Calculated properties

| Formula | Space group | System | measured | Functional | Remark | Result |
|---|---|---|---|---|---|---|
| C₃Si₂ | R3m | +1.5% biaxial strain parallel to (0001) | - | DFT (r2SCAN) | - | calculated band-gap energy 0.79 eV |
| gamma′-Fe4C | Pm-3m | +3% uniaxial strain along [111] | - | DFT-PBE | - | volume 10.9 Å^3/atom |
| Rb2O6IBr | R3m | +0.5% biaxial strain in the (10-10) plane | - | PET-OMat-S+D3(BJ) (machine-learned potential) | - | volume 18.7 Å^3/atom |
| α-ScHO2 | Pnma | - | ScHO2 (orthorhombic): formation enthalpy -1093.3 kJ/mol (298 K) | DFT (LDA) | doubtful: it includes the strain energy of another functional's geometry | enthalpy of formation -2.96 eV per atom |